When spinel Fe2CoO4 is calculated with HSE06, the max. atomic moment is 4.04 Bohr magnetons and the magnetization is 1.09 T. Experiment gives it a saturation magnetisation of 0.503 T (spinel, 293 K).
We ran r2SCAN on CoK2SiO4 in I-4 (remark: the magnetic order is undecided) and found that its max. atomic moment is 2.43 Bohr magnetons, its magnetization is 0.00 T and its min(E_non-FM) − EFM is 0.0 meV per magnetic atom.
When CuSr2F6 in P2_1 is calculated with PBEsol, the max. atomic moment is 0.65 Bohr magnetons, the magnetization is 0.00 T and the min(E_non-FM) − EFM is -20 meV per magnetic atom.
When Ru2MnBa3O9 in R-3m is calculated with r2SCAN+U, the max. atomic moment is 2.57 Bohr magnetons, the magnetization is 0.06 T, the absolute value of the spin polarization at EF is 100 % and the min(E_non-FM) − EFM is -44 meV per magnetic atom.
We ran r2SCAN on OsLaO4 in Cmc2_1 and found that its max. atomic moment is 1.12 Bohr magnetons, its magnetization is 0.00 T and its min(E_non-FM) − EFM is -208 meV per magnetic atom.
We ran r2SCAN on RuNiBaAs2 in I-4m2 (remark: the magnetic order is undecided) and found that its max. atomic moment is 0.27 Bohr magnetons, its magnetization is 0.06 T, its absolute value of the spin polarization at EF is 27 % and its min(E_non-FM) − EFM is 0.0 meV per magnetic atom.
We ran r2SCAN on ZnNi11 in C2/m and found that its max. atomic moment is 0.82 Bohr magnetons, its magnetization is 0.66 T, its absolute value of the spin polarization at EF is 68 % and its min(E_non-FM) − EFM is 46 meV per magnetic atom.
When MnCoCuO4 in Imma is calculated with r2SCAN+U, the max. atomic moment is 3.02 Bohr magnetons, the magnetization is 0.51 T, the absolute value of the spin polarization at EF is 100 % and the min(E_non-FM) − EFM is 24 meV per magnetic atom.